Simulation summary

Crystal & Case & Functional & Remark & Core-level Al 2p3/2 binding-energy shift (relative to Al bonded to H and 2 C in gaseous AlHMe2) [eV] \\
\hline
hydroxyl-terminated α-Al$_{2}$O$_{3}$(0001) at a bridging OH coverage of 15.3 nm⁻² & Al atom (bonded to H and 2 C, and to O of the surface) of intact adsorbed AlHMe2, adsorbed at an areal density of 0.73/nm² & HSE06 ΔSCF on r²SCAN+rVV10 geometries & not checked against measurements & -2.75 \\